DFT results

With r2SCAN+rVV10, we obtain for the reaction benzotriazole → C6H5N3* (with its ring open) on clean TiN(100) (in-plane cell area 1.16 nm²) a N-N distance at the transition state, for a bond that the reaction breaks of 1.89 Å, a lower limit of the transition-state imaginary frequency of 385 cm⁻¹ and a ZPE correction to E_TS (reference: separated reactants) of -0.08 eV. With r2SCAN+rVV10, we obtain for the reaction N2H4(g) → NH2* + NH2* (dissociative adsorption; NH2 goes to the N rest atom and NH2 to the Ga adatom) at an adatom and the nearest rest atom (bare Ga and bare N) on GaN (000-1) surface, 2×2, Ga adatoms, otherwise adsorbate-free (in-plane supercell area 1.05 nm²) a transition-state interatomic distance of the N–N bond made in the reaction of 2.23 Å, a TS distance between the N and Ga atoms that become bonded of 1.92 Å, a TS bond length of the N–N bond that is cleaved of 2.06 Å and a lower bound on the TS imaginary frequency of 496 cm⁻¹. With r2SCAN+rVV10, we obtain for the reaction triazole → C2H3N3* (with its ring open; triazole = 1,2,4-triazole) on bare (111) face of copper (in-plane cell area 0.88 nm²) a N-N distance at the transition state, for a bond that the reaction breaks of 1.88 Å and a lower limit of the transition-state imaginary frequency of 810 cm⁻¹.